1. Li2ZnSnS4 [Pc], (230) surface: r²SCAN surface energy per unit area 0.45 J/m²
2. Li3GdI6 [C2/m], (130) surface: r²SCAN surface energy per unit area 0.13 J/m²